First-principles data

| Compound | Symmetry | Case | Functional | Remark | Result |
|---|---|---|---|---|---|
| OH-terminated amorphous SiO₂ (4.1 OH nm⁻²) | - | hexamethyldisilazane adsorbed, 1.45 nm² cell | transition-state theory on HSE06-D3(BJ)//r2SCAN+rVV10 | not checked against measurements; one patch of a glass that a learned potential made; the reference surface relaxed to a lower form; the slab has a lower form | Arrhenius activation energy of molecular desorption (250 °C) 1.19 eV; log10 of the rate constant of molecular desorption in s⁻¹ (150 °C) 4.7; log10 of the rate constant of molecular desorption in s⁻¹ (250 °C) 7.4; log10 of the rate constant of molecular desorption in s⁻¹ (350 °C) 9.2; log10 of the rate constant of molecular desorption in s⁻¹ (450 °C) 10.5 |
| InF3(01-12) | - | ligand transfer F* + AlCl(CH3)2 → Cl* + AlF(CH3)2, which hands Cl to a top In atom (originally bonded to 6 F), 1.17 nm² cell | HSE06-D3(BJ)//r2SCAN+rVV10 | r2SCAN+rVV10 missed its lab check on barriers; a higher saddle may lie on the way; a lower path may exist; the barrier may be largely the molecule's release from another site; the saddle may be that of another motion | activation barrier (from the adsorbed state) 0.99 eV; transition-state energy (relative to the separated reactants) -1.15 eV |
| carbon | Fd3̄m, no. 227 | interstitial Li diffusion, path: the lowest for long-range travel, charge +1 | r2SCAN | this method missed its lab check | lowest principal value of the saddle's elastic dipole less the ground state's orientation average (positive if it expands the crystal) -9.0 eV; middle principal value of the saddle's elastic dipole less the ground state's orientation average (positive if it expands the crystal) 9.9 eV; highest principal value of the saddle's elastic dipole less the ground state's orientation average (positive if it expands the crystal) 9.9 eV |
| clean Si(001)-2×1 with a single Ge atom at the nearest non-bonded equivalent surface site | - | reaction BH3(g) → BH2* + H* (dissociative adsorption) at the two atoms of one dimer (bare Si and bare Si), 2.36 nm² cell | r2SCAN+rVV10 | - | length of the new B-Si bond in the product 1.94 Å; length of the new H-Si bond in the product 1.50 Å |
| Al vacancy on Al/Pt-terminated fluorite PtAl2(110) | - | ideal cut | RPBE | not checked against measurements; this ideal face wouldn't be stable in equilibrium | effective formation energy (against the bulk, stoichiometric crystal at 300 °C) 0.83 eV |
| zinc blende Ga0.75Sc0.25N with B on 8.33% of the cation sites | - | stress-free, one quasi-random Ga32Sc12B4N48 cell | PBEsol | not checked against measurements | energy relative to the wurtzite phase 40.9 meV per formula unit |
| substitutional Mo (Ni site) at the (110) twin boundary of NiSi in the MnP structure | - | 1.47 solute atoms per nm² | r2SCAN | not checked against measurements | segregation energy from the same sort of site in bulk NiSi (negative if bound) (most stable site) -0.42 eV |
| reaction Ru(Me-amd)* → Ru* + Me-amd* on Ru(0001) | - | Me-amd: N,N'-dimethylacetamidinate | harmonic transition-state theory on optB88-vdW//rev-vdW-DF2 | the same calculation in rev-vdW-DF2 missed its lab check on barriers | log10 of the forward rate constant in s⁻¹ (200 °C) 10.4; log10 of the forward rate constant in s⁻¹ (300 °C) 10.8; log10 of the forward rate constant in s⁻¹ (400 °C) 11.1; log10 of the backward rate constant in s⁻¹ (300 °C, per site at unit coverages) 8.3 |
| gas-phase ion-pair formation e⁻ + GaH2(OMe) → GaH2⁺ + OCH3⁻ + e⁻ | - | - | B2GP-PLYP-D3(BJ)//ωB97X-D3(BJ) | not checked against measurements | thermochemical threshold energy at 0 K 9.53 eV |
| rutile TiO2 | - | (101) film clamped to the lattice of SnO2, space group Pc, the ideal rutile cell's axes | LDA | not checked against measurements; undoped rutile TiO2 comes out much too soft | mean polar displacement of Ti along a 0.123 Å; mean polar displacement of Ti along b 0.000 Å; mean polar displacement of Ti along c 0.101 Å |
| amorphous Si₃N₄ surface with 4.3 NH₂ nm⁻² and 4.3 NH nm⁻² | - | reaction [C5H7O2]* + HfCp(NMe2)3 → NMe2* + [C5H7O2]Hf(C5H5)(NMe2)2 (HfCp(NMe2)3 = (cyclopentadienyl)tris(dimethylamido)hafnium) at a full inhibitor layer of acetylacetone (enol) (bound by Hacac + NH2* → C5H7O2* + NH3; 3.4 per nm²), less one molecule per cell,, 1.16 nm² cell, gas at 10 Pa | transition-state theory on r2SCAN+rVV10 | not checked against measurements; from a constrained structure, not a true saddle; its edge-sharing tetrahedra may be unusually reactive; one patch of a glass that a learned potential made; the final products' energy is unknown; the slab has a lower form; with estimated vibrations | log10 of the net rate per site in s⁻¹, ignoring competing reactions (150 °C) -45.8; log10 of the net rate per site in s⁻¹, ignoring competing reactions (250 °C) -37.8; log10 of the net rate per site in s⁻¹, ignoring competing reactions (350 °C) -32.4 |
| amorphous multicomponent oxide with In, Ga and Zn cations in a mole ratio of 1:2:1 | - | O atom (bonded to 1 In, 1 Ga and 1 Zn; 2.87 Å from the defect) at an O vacancy holding one H (charge -1; as H on metal; the missing O was bonded to 1 In and 2 Ga; nearest metals In at 1.6 Å, Ga at 1.7 Å, Ga at 2.0 Å, Zn at 3.4 Å and In at 3.8 Å) | r2SCAN | such values missed their lab check; a learned potential made the glass; metals trap two of the electrons, and in HSE06 such forms are almost never as stable as charge +1 | quadrupole coupling C_Q of ¹⁷O 6.10 MHz; field-gradient asymmetry η 0.27 |
| amorphous multicomponent oxide with In, Ga and Zn cations in a mole ratio of 3:1:2 | - | Zn atom (bonded to 4 O at 1.87 to 2.02 Å), defect-free, quenched sample 2 | LAK on r2SCAN geometries | such values missed their lab check; a learned potential made the glass | quadrupole coupling C_Q of ⁶⁷Zn -30.5 MHz |
| AlIr | Pm3̄m, no. 221 | free-standing 0.96 nm diameter [111] nanowire, 28 atoms per repeat, as Al14Ir14 | RPBE on rescaled r2SCAN geometries | functionals differ widely on its moments | density of states at the Fermi level 0.693 states/(eV atom) |
| LuSi | Cmcm | stoichiometric crystal | PBEsol + transition-state theory with r2SCAN vibrations | the same calculation in r2SCAN missed its lab check on diffusion in compounds; a lower path may exist | Arrhenius activation energy at 300 °C of the net-transport (not tracer) diffusivity of whole formula units (along a) 4.55 eV; log10 of the net-transport (not tracer) diffusivity of whole formula units in cm²/s at 100 °C (along a) -61.8; log10 of the net-transport (not tracer) diffusivity of whole formula units in cm²/s at 300 °C (along a) -40.3; log10 of the net-transport (not tracer) diffusivity of whole formula units in cm²/s at 400 °C (along a) -34.4 |
| OH-terminated amorphous HfO₂ (6.7 OH nm⁻²) | - | reaction O-H* + HfCp2Me2 → O-Hf(C5H5)Me2* + CpH (HfCp2Me2 = bis(cyclopentadienyl)dimethylhafnium) at a full inhibitor layer of butanethiol (bound by BuSH + OH* → C4H9S* + H2O; 3.3 per nm²), 1.19 nm² cell, gas at 10 Pa | transition-state theory on ωB97M-V//r2SCAN+rVV10 | not checked against measurements; a surface atom is drawn up, over an unknown barrier; an unconfirmed saddle; one patch of a glass that a learned potential made; with estimated vibrations | log10 of the rate constant of the reaction from the adsorbed state in s⁻¹ (250 °C) -18.9 |
| gaseous HfCl(NMe2)2 | - | name: chlorobis(dimethylamido)hafnium | binary-encounter-Bethe (BEB) theory on Hartree-Fock orbitals with an ωB97M-V threshold | not checked against measurements; Hartree-Fock's electronic state may differ from DFT's | electron-impact ionization rate coefficient (Maxwellian electrons, kT = 2 eV) 1.4e-15 m³/s; electron-impact ionization rate coefficient (Maxwellian electrons, kT = 3 eV) 7.3e-15 m³/s; electron-impact ionization rate coefficient (Maxwellian electrons, kT = 5 eV) 3.7e-14 m³/s; electron-impact ionization rate coefficient (Maxwellian electrons, kT = 10 eV) 1.7e-13 m³/s |
| SiI₄ on 1 ML H-capped Si(111) (one H atop each top Si) | - | coverage 0.87 per nm², intact | r2SCAN+rVV10 | - | deformation energy of the surface 0.00 eV; deformation energy of the adsorbate 0.00 eV; interaction energy of the deformed adsorbate and surface -0.41 eV; nonlocal dispersion term of the adsorption energy -0.34 eV; zero-point energy change on adsorption 0.01 eV; highest harmonic wavenumber of the adsorbate 407 cm-1 |
| CH₃⁻ formation from gaseous C₂H₅Cl by electron-induced ion-pair dissociation, leaving CH₂Cl⁺ | - | parent molecule: chloroethane | ωB97M-V//ωB97X-D3(BJ) | not checked against measurements | thermochemical threshold energy at 0 K 12.40 eV |
| amorphous Si₃₆N₂₂C₂₈H₅₄ (SiCN:H, [H] = 39 at.%) | - | reaction Si-N + H2O → Si-OH + H-N of one molecule with one Si-N bond, at one 1.72 Å bond picked as typical, with the attacked Si bonded to 4 N, and the leaving N to 3 Si at angles of 120° and 127° to the bond, before the molecule comes | r2SCAN+rVV10 | the glass is a bond-switching model | Bader charge of the attacked Si 3.09 e; Bader charge of the leaving N -2.32 e |
| beta-Ga2O3 | C2/m | N on O's site next to a vacancy of O, in the lowest form on its migration path | HSE06 | a rival form or path lies close; not checked against measurements | relaxation volume (charge -1, Fermi level at the valence band top) 1.1 Å³; relaxation volume (charge -1, Fermi level at the conduction band bottom) -6.4 Å³ |
| lutetium-doped wurtzite Al₀.₆₇Sc₀.₃₃N (16.7% of cation sites) | - | stress-free, one quasi-random Al24Sc16Lu8N48 cell, lowest unconstrained path found for polarization reversal in 48 formula units | HSE06 on r2SCAN+rVV10 geometries | not checked against measurements | switching barrier 42.1 meV per formula unit |
| amorphous multicomponent oxide with In, Ga and Zn cations in a mole ratio of 3:2:1 | - | O atom (neighbours In at 2.19 Å (which has 6 O), In at 2.19 Å (5 O), In at 2.23 Å (5 O), In at 2.50 Å (6 O), In at 2.54 Å (5 O); 2.64 Å from the defect) at interstitial H (charge -1; as H on metal; nearest metals In at 1.7 Å, In at 2.0 Å, Ga at 2.6 Å, Ga at 2.7 Å and Ga at 3.5 Å) | r2SCAN | not checked against measurements; a learned potential made the glass; usually not the lowest form at this charge; without the cell's charged background, about 0.2 eV higher per unit of positive charge; with the core hole its sign may differ | initial-state O 1s binding-energy shift (relative to its element's mean in the defect-free film) 0.03 eV; initial-state O 1s binding-energy shift (relative to the same atom without the defect) -0.49 eV |
| cubic indium oxide | - | Fe_In, charge +1, spin 2, on the In site with 6 O at a mean 2.19 Å, about C2 symmetry, nucleus: Fe with 6 O at 1.87 to 2.15 Å, part of the defect and with the most spin | PBEsol on HSE06 geometries | - | net spin on the atom (in its Voronoi cell) 3.281 electrons |
| F/Ge(100)-(2×1) with F-Ge-Ge-F dimers | - | etch step (*Ge)GeF3 + HF(g) → *GeH + GeF4(g) (HF breaking the last Ge-Ge back bond; once the site has reacted with 2 F2), 1.28 nm² cell | RPBE//r2SCAN+rVV10 | not checked against measurements; may include the relief of strain in an etched pit; the by-product is still bonded | reaction energy (from the separated reactants to the adsorbed products, before desorption) 0.60 eV; desorption energy of the gaseous product -1.13 eV |
| bare W(110) | - | tris(dimethylamino)silane adsorbed on a full inhibitor layer of butanethiol (bound by BuSH → C4H9* + S* + ½ H2; 2.7 per nm²), less one molecule per cell,, 1.48 nm² cell | r2SCAN+rVV10 | not checked against measurements | molecular adsorption energy (negative if bound) -0.94 eV |
| pristine (100) surface of TiN | - | reaction Ru(chd)(CO)3 → Ru(chd)(CO)2* + CO* (Ru(chd)(CO)3 = tricarbonyl(1,3-cyclohexadiene)ruthenium) at a full inhibitor layer of acetylacetone (enol) (bound by Hacac → C5H7O2* + ½ H2; 3.4 per nm²), 1.78 nm² cell, gas at 10 Pa | transition-state theory on rev-vdW-DF2//r2SCAN+rVV10 | not checked against measurements; from a constrained structure, not a true saddle; its electronic state is in doubt; the final products' energy is unknown; with estimated vibrations | log10 of the net rate per site in s⁻¹, ignoring competing reactions (150 °C) -39.5; log10 of the net rate per site in s⁻¹, ignoring competing reactions (250 °C) -32.5; log10 of the net rate per site in s⁻¹, ignoring competing reactions (350 °C) -27.7 |
| the gas-phase dissociation GaCl(NEtMe)⁺ → Ga(NEtMe) + Cl⁺ | - | - | ωB97M-V//ωB97X-D3(BJ) | not checked against measurements; the ion is at best metastable | dissociation energy at 0 K 8.50 eV |
| gas-phase reaction LiEt → LiH + C2H4 | - | - | transition-state theory on r2SCAN-D4//PBE0-D3(BJ) | not checked against measurements; the saddle lies below the separated products | log10 of the high-pressure rate constant in s⁻¹ (200 °C) 6.0; log10 of the high-pressure rate constant in s⁻¹ (300 °C) 7.2; log10 of the high-pressure rate constant in s⁻¹ (400 °C) 8.0 |
| isolated neutral Mg–V atom pair | - | lowest electronic state found, positive if the V end is positive | scalar-relativistic r2SCAN | - | dipole moment (1.6 Å apart) 1.51 D; dipole moment (1.8 Å apart) 1.99 D; dipole moment (2 Å apart) 1.99 D; dipole moment (2.2 Å apart) 0.72 D; dipole moment (2.4 Å apart) 0.80 D; dipole moment (2.6 Å apart) 0.84 D |
| the gas-phase reaction [V(NHMe)4]2 → 2 V(NHMe)4 | - | - | r2SCAN-D4//PBE0-D3(BJ) | not checked against measurements; a ground state's spin is unsure | dissociation enthalpy at 298 K 69.6 kJ/mol |
| Mg at the Σ9 (221)[1-10] symmetric tilt grain boundary in fcc Cu | - | 1.3 solute atoms per nm² | r2SCAN | this method missed its lab check | segregation energy from its most stable site in bulk Cu (negative if bound) (most stable site) -0.33 eV |